DFT (PBEsol) run on cubic Fr2KGaCl6 (Fm-3m) finished: extinction coefficient at 193 nm = 0.305, long-wavelength refractive index (mean over directions) = 1.723, birefringence (extraordinary less ordinary index) = 0.000
PET-OMat-S (machine-learned potential) run on cubic MoCoSi (F-43m) finished: volume = 14.2 Å³/atom